Simulation summary

## Ti2TaAl9 (Fmmm), V_Ti (q = 0) center, 36 atoms per supercell, pure elements as reference
HSE06 hybrid DFT results
remark: doubtful: it includes the strain energy of another functional's geometry
ΔE_f: 2.40 eV